hybrid DFT (HSE06) predicts that the point defect W<sub>Bi</sub> in eulytite (Bi<sub>4</sub>Si<sub>3</sub>O<sub>12</sub>) (on 1 of 8 sublattice sites) has a computed E<sub>gap</sub> (HOMO-LUMO) of 2.843 eV and a total magnetic moment per cell of 3 μ_B.
DFT (PBEsol) predicts that a neutral N interstitial in YHf5N6 in C2/m (36-atom cell) has a density of states within about 0.4 eV of the Fermi energy of 0.236 states/eV per atom.
DFT (PBEsol) gives the (11-20) surface of rhombohedral Co<sub>3</sub>RhRu<sub>3</sub> in R3m, #160 (film thickness 5.2 Å) a surface formation energy of 2.95 J m⁻².
DFT (PBEsol) predicts that BiSb3Te6 in P21/m has a volume per atom of 33.2 Å^3/atom.
hybrid DFT (HSE06) predicts that monoclinic Hg<sub>4</sub>Mg<sub>2</sub>S<sub>2</sub>Te<sub>3</sub>Se in Cm, #8 has a computed energy gap of 0.48 eV.
DFT (PBEsol) gives the (110) surface of Ir5CoAl4 in P4/mmm (6.3 Å film) a surface formation energy of 2.31 J m⁻².
DFT (r2SCAN) gives orthorhombic Zn<sub>4</sub>La<sub>4</sub>Si<sub>3</sub>Ge in Imm2, #44 a ρ of 5.944 g cm⁻³, a mean nearest-neighbor separation of 2.709 Å, a lattice parameter a of 4.215 Å, a b-axis length of 17.68 Å, a c-axis lattice parameter of 7.303 Å and an average distance between Si and its 3 nearest neighbours of 2.426 Å.
MS0 gives the (10-10) surface of K2Pb2Ge2O7 in P-3 (15.0 Å film) an electron affinity of 2.07 eV.
AM05 gives orthorhombic IrNiCuS<sub>4</sub> in Imma, #74 a density of states within about 0.4 eV of the Fermi energy of 0.519 states/eV per atom.
DFT (PBEsol) gives the (11-20) surface of hexagonal ScYCS in P6<sub>3</sub>mc, #186 (film thickness 3.5 Å) an ionization energy of 3.57 eV.
PET-OMat-S (machine-learned potential) predicts that the neutral point defect Al<sub>Ti</sub> in rhombohedral Al<sub>3</sub>Pd<sub>4</sub>Ti in R-3m, #166 (32-atom cell, chemical potentials of the pure elements) has a formation enthalpy of -0.52 eV.
DFT (r2SCAN) gives tetragonal Pd<sub>2</sub>Y<sub>3</sub> in P4/mbm, #127 a density of states within about 0.2 eV of the Fermi energy of 0.807 states/eV per atom.
r2SCANh gives monoclinic SnF<sub>3</sub> in C2/c, #15 a computed widest band gap in the vicinity of the Fermi level of 4.915 eV and a computed E<sub>gap</sub> (HOMO-LUMO) of 4.915 eV.
MS-B86bl gives the point defect Cd<sub>Fe</sub> in L12 Fe<sub>3</sub>Ge (on 1 of 24 sublattice sites) a density of states within about 0.4 eV of the Fermi energy of 0.667 states/eV per atom, a spin polarisation of the electronic states near the Fermi level of -20.04 %, a total magnetic moment per cell of 50.35 μ_B and a largest single-site spin moment (m<sub>max</sub>) of 2.377 μ_B.
DFT (r2SCAN) predicts that RbKAuBr4 in Pmmm has an average distance between Rb and its 8 nearest neighbours of 3.519 Å.
DFT (PBEsol) gives Fe2Pt2PdMn2Ni in C2/m a lattice parameter a of 7.522 Å, a b-axis length of 7.307 Å, a c-axis lattice parameter of 5.335 Å, a ρ of 12.40 g cm⁻³, a mean nearest-neighbor separation of 2.622 Å and an average distance between Ni and its 12 nearest neighbours of 2.640 Å.
r2SCAN+rVV10 gives the (100) surface of tetragonal PdCo<sub>3</sub> in I4/mmm, #139 (film thickness 3.6 Å) a surface formation energy of 2.40 J m⁻².
PET-OMAD-S (machine-learned potential) gives the point defect Cl<sub>Se</sub> in tetragonal ordered PbSe<sub>0.5</sub>S<sub>0.5</sub> in P4/mmm, #123 (+0.75% (001) epitaxial strain, dopant fraction 1/8) an energy of substitution of -0.42 eV.
hybrid DFT (HSE06) predicts that the point defect Ag<sub>Cu</sub> in tetragonal Al<sub>4</sub>Cu<sub>4</sub>La<sub>3</sub> in I-42m, #121 (on 1 of 12 sublattice sites) has an energy of substitution of 0.05 eV.
DFT (r2SCAN) predicts that the point defect Cd<sub>Pd</sub> in hexagonal SnPdAg<sub>2</sub> in P-6m2, #187 (on 1 of 9 sublattice sites) (remark: doubtful) has a density of states within about 0.4 eV of the Fermi energy of 0.427 states/eV per atom.
hybrid DFT (HSE06) predicts that the point defect Cd<sub>Bi</sub> in orthorhombic BiSn<sub>3</sub>Cu<sub>4</sub> in Pmm2, #25 (on 1 of 4 sublattice sites) has a density of states within about 0.4 eV of the Fermi energy of 0.289 states/eV per atom.
DFT (r2SCAN) gives Hf2Pd3In in P-3m1 a lattice parameter a of 4.646 Å and a c-axis lattice parameter of 11.49 Å.
DFT (PBEsol) predicts that rhombohedral Al<sub>3</sub>CuIr<sub>2</sub>Ru<sub>2</sub> in R-3m, #166 has a density of states within about 0.2 eV of the Fermi energy of 0.675 states/eV per atom, a polycrystalline shear modulus in the Voigt-Reuss-Hill approximation of 123.0 GPa, a modulus of elasticity (Hill average) of 314.8 GPa, an elastic stiffness coefficient c<sub>11</sub> of 422.3 GPa, an elastic stiffness coefficient c<sub>12</sub> of 156.8 GPa and an elastic stiffness coefficient c<sub>13</sub> of 136.6 GPa.
HSE03 predicts that the (110) surface of tetragonal Ag<sub>2</sub>ScY<sub>3</sub> in P4/mmm, #123 (film thickness 5.0 Å) (remark: doubtful: it includes the strain energy of another functional's geometry) has a surface formation energy of 0.93 J m⁻².
DFT (r2SCAN) gives the point defect Mo<sub>W</sub> in tetragonal WV<sub>3</sub> in P4/mmm, #123 (on 1 of 8 sublattice sites) an energy of substitution of -0.11 eV.
DFT (LDA) gives the (110) surface of tetragonal Ni<sub>5</sub>Sc<sub>4</sub>Ca in P4/mmm, #123 (film thickness 9.0 Å) (remark: doubtful: it includes the strain energy of another functional's geometry) a surface formation energy of 1.40 J m⁻².
vdW-DF gives As substituting for Ge (3-fold site) in Ge2SbSe3 in P-1 (1 in 12) a density of states within about 0.4 eV of the Fermi energy of 0.210 states/eV per atom.
DFT (r2SCAN) gives monoclinic Ag<sub>3</sub>Sc<sub>3</sub>Te<sub>4</sub>Se<sub>2</sub> in C2/m, #12 a ρ of 6.240 g cm⁻³, a mean nearest-neighbor separation of 2.838 Å, a lattice parameter a of 7.101 Å, a b-axis length of 12.35 Å, a c-axis lattice parameter of 6.841 Å and a β angle of the conventional unit cell of 90.48 deg.
hybrid DFT (HSE06) gives the (100) surface of MgPt5Al2 in I4/mmm (6.0 Å film) (remark: doubtful: it includes the strain energy of another functional's geometry) a surface formation energy of 1.76 J m⁻².
HSE06+D3(BJ) predicts that the point defect N<sub>S</sub> in orthorhombic MoSTe in Pnma, #62 (on 1 of 8 sublattice sites) has a computed E<sub>gap</sub> (HOMO-LUMO) of 0.000 eV.
hybrid DFT (HSE06) gives the (0001) surface of Pd3NiSb8 in R-3 (3.7 Å film) a workfunction of 4.22 eV.
hybrid DFT (HSE06) gives the neutral point defect V<sub>N</sub> in trigonal Ga<sub>2</sub>Sc<sub>4</sub>CN in P-3m1, #164 (32-atom cell, chemical potentials of the pure elements) (remark: doubtful: it includes the strain energy of another functional's geometry) a formation enthalpy of 4.61 eV.